Simulation summary

compound & symmetry & theory & remark & highest zone-center phonon [cm-1] \\
\hline
KBaTiNbO6 & Pm & DFT-r2SCAN & without LO-TO splitting & 838 \\
CsHgScSe3 & Cmcm, #63 & HSEsol & without LO-TO splitting & 254 \\